Computed values

Within r2SCAN meta-GGA, cubic TiW2Re (F-43m) is found to have a ΔE_f of -0.24 eV/atom.
CuIn2AsTe2 (I-4m2) was studied in r²SCAN+rVV10, where its net magnetization equals 0.00 Bohr magnetons per atom.
Within r²SCAN+rVV10, the (11-1) surface of monoclinic Sr2PH (P2_1/c) is found to have a surface formation energy of 0.70 J m-2.
cubic Sc3ZrN4 (Pm-3m) (spin-orbit: if heavy) was studied in anisotropic Eliashberg theory in r²SCAN, where its anisotropic Eliashberg T_c (r2SCAN, with any spin-orbit correction) equals 0.0 K.
Within r2SCAN meta-GGA, Na4Ca2O (P-3m1) is found to have a shear modulus G of 7 GPa and a Young's modulus of elasticity of 18 GPa.
Within r²SCANh, monoclinic MgZnIn4Ge2N8 (Pm) is found to have a theoretical minimum direct band gap of 1.85 eV and a calculated density of 6.26 g/cm^3.
orthorhombic Be3TeS2 (Cmc2_1) was studied in r²SCAN+rVV10, where its net magnetization equals 0.00 Bohr magnetons per atom.
Within HSE06 hybrid DFT, orthorhombic Gd2W3O12 (gadolinium tungstate) (Pbcn) is found to have a theoretical minimum direct band gap of 6.24 eV and a theoretical fundamental gap including spin–orbit effects of 6.15 eV.